{"compound": "tetragonal HfO2(100) covered by CaFe2O4-type SrY2O4(001)", "method": "r2SCAN+rVV10", "work of separation (WoS) [J/m2]": 2.21, "shortest distance across the interface [Å]": 2.07, "interface dipole potential [eV]": 0.10}